Simulation summary

1. Ti3RuZn2, (101)-cut slab, thickness ≈ 9 Å, indexed as {310} in the underlying cubic cell, Nb substituted for the outermost Ti: hybrid DFT (HSE06) calculated bandgap energy 0.00 eV
2. laurionite-type HPbOI, (010) surface plane, 8.3 Å thick: hybrid DFT (HSE06) calculated bandgap energy 3.73 eV
3. MoSi2 (Pnma), Re substituting for Mo, 25% Re: DFT-PBEsol DOS within ~0.4 eV of E_F 0.202 states/eV per atom
4. lutetium orthotantalate (LuTaO4) (#13), O-site S (4-fold site), 1/16 substitution: DFT (r2SCAN) ΔE_sub 4.35 eV
5. stannite Cu2HgGeTe4 (I-42m), (100) surface, 15.3 Å film: DFT (LDA) work function Φ 4.89 eV
6. V10Co (C2/m): MEAM (force field) VRH shear modulus G 53.12 GPa, modulus of elasticity (Hill average) 143.4 GPa, Poisson's ratio (Voigt–Reuss–Hill average) 0.349, longitudinal sound velocity v_l (polycrystalline) 5.996 km s⁻¹, speed of sound (shear waves, polycrystal) 2.885 km s⁻¹, Debye temperature Θ_D from the average sound velocity 406.1 K
7. IrSn (P-3m1), Si substituting for Sn, 1 in 18: DFT-PBEsol ΔE_sub -0.82 eV
8. Ba3Sc2ZrO9 (P-3m1), Lu substituting for Sc, 1 in 4: hybrid DFT (HSE06) DOS within ~0.4 eV of E_F 0.643 states/eV per atom
9. Li2SnI4 (P-1): mBEEF calculated largest energy gap near the Fermi level 2.310 eV, calculated HOMO-LUMO gap 2.310 eV
10. YNi2Al2 (#139), (100) surface plane, 8.1 Å thick: DFT-PBEsol calculated bandgap energy 0.00 eV
11. Y3Cu3Sb4 (#220), Sb-site S, 1/16 substitution: r²SCAN+SOC (remark: doubtful: it includes the strain energy of another functional's geometry) ΔE_sub -0.10 eV
12. Pt3TaTeSe7 (Pm), sheet, 2 layers: rVV10 (remark: doubtful) work function Φ 4.93 eV
13. GdPdBi, (110)-cut slab, about 12 Å thick, with lanthanum in place of the outermost gadolinium: HSE12s calculated bandgap energy 0.00 eV
14. RaZnPF (#129), (101) surface plane, 7.6 Å thick: HSEsol+SOC calculated direct gap E_g,dir 1.784 eV
15. CoAsO4 (#12), 2D sheet, 1 layer thick: r²SCAN+D3(BJ) E_form -1.23 eV per atom
16. Ga4AlSb5 (#82): DFT (r2SCAN) a 9.712 angstrom, lattice constant c 6.142 angstrom
17. In3Ga2Te5 (#12), neutral Te on the In site (site 2 of 2), 30-site supercell: HISS DOS within ~0.4 eV of E_F 0.350 states/eV per atom
18. V3SiC (Cmcm): hybrid DFT (HSE06) calculated bandgap energy 0.00 eV
19. Ru5PdGa6 (#12), Ga-site Zn (next to 6 Ga, 1 Pd and 7 Ru), 1/12 substitution: hybrid DFT (HSE06) ΔE_sub 0.99 eV
20. CdZn3S2Te2 (P3m1), Sb substituting for Te (site 1 of 2), 1 in 8: hybrid DFT (HSE06) (remark: doubtful) calculated largest energy gap near the Fermi level 0.735 eV, net spin magnetic moment per cell 0.000 Bohr magnetons, largest local spin magnetic moment μ_spin 0.000 Bohr magnetons
21. Ti2TaRuAl4 (#25), neutral Ti on the Ta site, relative to the pure elements, supercell of 32 atoms: DFT (r2SCAN) ΔE_f -0.47 eV
22. HfCu2 (#191), (10-11) surface plane, 6.7 Å thick: r²SCAN+SOC work function Φ 4.02 eV
23. FePd8 (I4/mmm): SevenNet-l3i5 (machine-learned potential) V/N 14.9 Å^3/atom
24. Ca2MgIn6, (10-10) film, about 11 Å thick (on the ordered crystal's own axes), with Tl for the outermost In: optB88-vdW DOS within ~0.2 eV of E_F 0.418 states/eV per atom
25. In4Ga2As3Sb3 (#1), neutral Ga on the Sb site (next to 1 Ga and 3 In), relative to the pure elements, supercell of 36 atoms: DFT-PBEsol (remark: doubtful) ΔE_f 1.07 eV
26. TiMo3Te8 (Cm), I substituting for Te (site 1 of 4), 1 in 16: PET-MAD-S 1.6 (machine-learned potential) (remark: doubtful: it includes the strain energy of another functional's geometry) ΔE_sub -0.26 eV
27. protactinium metal (Pa) (#139): GAM DOS within ~0.4 eV of E_F 2.771 states/eV per atom
28. Sc5As4Se (C2/m), Sb substituting for As (site 2 of 2), 1 in 12: MACE-MPA-0 (machine-learned potential) ΔE_sub 1.23 eV
29. V3RuTe6 (R-3): hybrid DFT (HSE06) (remark: not the ground state) net magnetization 0.61 μ_B/atom
30. MnAl (P4/mmm), Ni substituting for Mn, 6.25% Ni: DFT (r2SCAN) DOS within ~0.4 eV of E_F 0.509 states/eV per atom, spin polarization near the Fermi level -39.90 %, net spin magnetic moment per cell 38.08 Bohr magnetons, largest local spin magnetic moment μ_spin 2.722 Bohr magnetons
31. Zn2SeTe (I-42d): PET-MAD-S 1.6+D3(BJ) (machine-learned potential) stiffness matrix element C44 36.78 GPa, Poisson's ratio (Voigt–Reuss–Hill average) 0.290, longitudinal sound velocity v_l (polycrystalline) 4.036 km s⁻¹, speed of sound (shear waves, polycrystal) 2.195 km s⁻¹, Debye temperature Θ_D from the average sound velocity 249.3 K
32. A15 V3Au (Pm-3n), Re substituting for V, 1 in 24: DFT-PBEsol ΔE_sub 0.15 eV